Relaxed structures from a DFT study of ZrN (Fm-3m); in shear on (111) along [-1-12]

They can include metastable forms, forms that only their symmetry keeps from distorting, and reference structures, such as a clean host or a free molecule. Many lattices were held, and may come from another functional.

The crystal (ZrN), relaxed in r2SCAN with its shear strain held at 1.4% and its other strains free:
{"group": "C2/m", "cell": {"a": 5.607, "b": 3.249, "c": 3.22, "beta": 124.67}, "sites": [["N", "2d", 0, 0.5, 0.5], ["Zr", "2a", 0, 0, 0]]}

The crystal (ZrN), relaxed in r2SCAN with its shear strain held at 3.5% and its other strains free:
{"group": "C2/m", "cell": {"a": 5.591, "b": 3.257, "c": 3.188, "beta": 123.75}, "sites": [["N", "2d", 0, 0.5, 0.5], ["Zr", "2a", 0, 0, 0]]}

The crystal (ZrN), relaxed in r2SCAN with its shear strain held at 7% and its other strains free:
{"group": "C2/m", "cell": {"a": 5.565, "b": 3.269, "c": 3.14, "beta": 122.13}, "sites": [["N", "2d", 0, 0.5, 0.5], ["Zr", "2a", 0, 0, 0]]}

The crystal (ZrN), relaxed in r2SCAN with its shear strain held at 10.5% and its other strains free:
{"group": "C2/m", "cell": {"a": 5.542, "b": 3.276, "c": 3.102, "beta": 120.39}, "sites": [["N", "2d", 0, 0.5, 0.5], ["Zr", "2a", 0, 0, 0]]}

The crystal (ZrN), relaxed in r2SCAN with its shear strain held at 14% and its other strains free:
{"group": "C2/m", "cell": {"a": 5.518, "b": 3.278, "c": 3.074, "beta": 118.54}, "sites": [["N", "2d", 0, 0.5, 0.5], ["Zr", "2a", 0, 0, 0]]}

The crystal (ZrN), relaxed in r2SCAN with its shear strain held at 17.5% and its other strains free:
{"group": "C2/m", "cell": {"a": 5.497, "b": 3.276, "c": 3.054, "beta": 116.63}, "sites": [["N", "2d", 0, 0.5, 0.5], ["Zr", "2a", 0, 0, 0]]}

The crystal (ZrN), relaxed in r2SCAN with its shear strain held at 21% and its other strains free:
{"group": "C2/m", "cell": {"a": 5.489, "b": 3.268, "c": 3.044, "beta": 114.73}, "sites": [["N", "2d", 0, 0.5, 0.5], ["Zr", "2a", 0, 0, 0]]}

The crystal (ZrN), relaxed in r2SCAN with its shear strain held at 24.5% and its other strains free:
{"group": "C2/m", "cell": {"a": 5.51, "b": 3.25, "c": 3.045, "beta": 112.97}, "sites": [["N", "2d", 0, 0.5, 0.5], ["Zr", "2a", 0, 0, 0]]}

The crystal (ZrN), relaxed in r2SCAN with its shear strain held at 28% and its other strains free:
{"group": "C2/m", "cell": {"a": 5.555, "b": 3.226, "c": 3.053, "beta": 111.33}, "sites": [["N", "2d", 0, 0.5, 0.5], ["Zr", "2a", 0, 0, 0]]}

The crystal (ZrN), relaxed in r2SCAN with its shear strain held at 26.25% and its other strains free:
{"group": "C2/m", "cell": {"a": 5.53, "b": 3.238, "c": 3.048, "beta": 112.13}, "sites": [["N", "2d", 0, 0.5, 0.5], ["Zr", "2a", 0, 0, 0]]}

The crystal (ZrN), relaxed in r2SCAN with its shear strain held at 22.84% and its other strains free:
{"group": "C2/m", "cell": {"a": 5.499, "b": 3.259, "c": 3.044, "beta": 113.8}, "sites": [["N", "2d", 0, 0.5, 0.5], ["Zr", "2a", 0, 0, 0]]}

The crystal (ZrN), relaxed in PBEsol with its shear strain held at 1.4% and its other strains free:
{"group": "C2/m", "cell": {"a": 5.564, "b": 3.227, "c": 3.197, "beta": 124.66}, "sites": [["N", "2d", 0, 0.5, 0.5], ["Zr", "2a", 0, 0, 0]]}

The crystal (ZrN), relaxed in PBEsol with its shear strain held at 3.5% and its other strains free:
{"group": "C2/m", "cell": {"a": 5.545, "b": 3.237, "c": 3.164, "beta": 123.72}, "sites": [["N", "2d", 0, 0.5, 0.5], ["Zr", "2a", 0, 0, 0]]}

The crystal (ZrN), relaxed in PBEsol with its shear strain held at 7% and its other strains free:
{"group": "C2/m", "cell": {"a": 5.513, "b": 3.251, "c": 3.116, "beta": 122.06}, "sites": [["N", "2d", 0, 0.5, 0.5], ["Zr", "2a", 0, 0, 0]]}

The crystal (ZrN), relaxed in PBEsol with its shear strain held at 10.5% and its other strains free:
{"group": "C2/m", "cell": {"a": 5.482, "b": 3.261, "c": 3.077, "beta": 120.27}, "sites": [["N", "2d", 0, 0.5, 0.5], ["Zr", "2a", 0, 0, 0]]}

The crystal (ZrN), relaxed in PBEsol with its shear strain held at 14% and its other strains free:
{"group": "C2/m", "cell": {"a": 5.451, "b": 3.264, "c": 3.05, "beta": 118.36}, "sites": [["N", "2d", 0, 0.5, 0.5], ["Zr", "2a", 0, 0, 0]]}

The crystal (ZrN), relaxed in PBEsol with its shear strain held at 17.5% and its other strains free:
{"group": "C2/m", "cell": {"a": 5.423, "b": 3.266, "c": 3.029, "beta": 116.42}, "sites": [["N", "2d", 0, 0.5, 0.5], ["Zr", "2a", 0, 0, 0]]}

The crystal (ZrN), relaxed in PBEsol with its shear strain held at 21% and its other strains free:
{"group": "C2/m", "cell": {"a": 5.404, "b": 3.261, "c": 3.017, "beta": 114.46}, "sites": [["N", "2d", 0, 0.5, 0.5], ["Zr", "2a", 0, 0, 0]]}

The crystal (ZrN), relaxed in PBEsol with its shear strain held at 28% and its other strains free:
{"group": "C2/m", "cell": {"a": 5.438, "b": 3.227, "c": 3.022, "beta": 110.87}, "sites": [["N", "2d", 0, 0.5, 0.5], ["Zr", "2a", 0, 0, 0]]}

The crystal (ZrN), relaxed in PBEsol with its shear strain held at 24.5% and its other strains free:
{"group": "C2/m", "cell": {"a": 5.413, "b": 3.247, "c": 3.016, "beta": 112.63}, "sites": [["N", "2d", 0, 0.5, 0.5], ["Zr", "2a", 0, 0, 0]]}

The crystal (ZrN), relaxed in RPBE with its shear strain held at 1.4% and its other strains free:
{"group": "C2/m", "cell": {"a": 5.648, "b": 3.272, "c": 3.243, "beta": 124.68}, "sites": [["N", "2d", 0, 0.5, 0.5], ["Zr", "2a", 0, 0, 0]]}

The crystal (ZrN), relaxed in RPBE with its shear strain held at 3.5% and its other strains free:
{"group": "C2/m", "cell": {"a": 5.632, "b": 3.28, "c": 3.211, "beta": 123.75}, "sites": [["N", "2d", 0, 0.5, 0.5], ["Zr", "2a", 0, 0, 0]]}

The crystal (ZrN), relaxed in RPBE with its shear strain held at 7% and its other strains free:
{"group": "C2/m", "cell": {"a": 5.609, "b": 3.291, "c": 3.163, "beta": 122.14}, "sites": [["N", "2d", 0, 0.5, 0.5], ["Zr", "2a", 0, 0, 0]]}

The crystal (ZrN), relaxed in RPBE with its shear strain held at 10.5% and its other strains free:
{"group": "C2/m", "cell": {"a": 5.588, "b": 3.297, "c": 3.126, "beta": 120.41}, "sites": [["N", "2d", 0, 0.5, 0.5], ["Zr", "2a", 0, 0, 0]]}

The crystal (ZrN), relaxed in RPBE with its shear strain held at 14% and its other strains free:
{"group": "C2/m", "cell": {"a": 5.569, "b": 3.296, "c": 3.1, "beta": 118.58}, "sites": [["N", "2d", 0, 0.5, 0.5], ["Zr", "2a", 0, 0, 0]]}

The crystal (ZrN), relaxed in RPBE with its shear strain held at 17.5% and its other strains free:
{"group": "C2/m", "cell": {"a": 5.556, "b": 3.292, "c": 3.082, "beta": 116.71}, "sites": [["N", "2d", 0, 0.5, 0.5], ["Zr", "2a", 0, 0, 0]]}

The crystal (ZrN), relaxed in RPBE with its shear strain held at 24.5% and its other strains free:
{"group": "C2/m", "cell": {"a": 5.601, "b": 3.258, "c": 3.078, "beta": 113.22}, "sites": [["N", "2d", 0, 0.5, 0.5], ["Zr", "2a", 0, 0, 0]]}

The crystal (ZrN), relaxed in RPBE with its shear strain held at 28% and its other strains free:
{"group": "C2/m", "cell": {"a": 5.664, "b": 3.234, "c": 3.085, "beta": 111.71}, "sites": [["N", "2d", 0, 0.5, 0.5], ["Zr", "2a", 0, 0, 0]]}

The crystal (ZrN), relaxed in RPBE with its shear strain held at 21% and its other strains free:
{"group": "C2/m", "cell": {"a": 5.569, "b": 3.278, "c": 3.076, "beta": 114.93}, "sites": [["N", "2d", 0, 0.5, 0.5], ["Zr", "2a", 0, 0, 0]]}
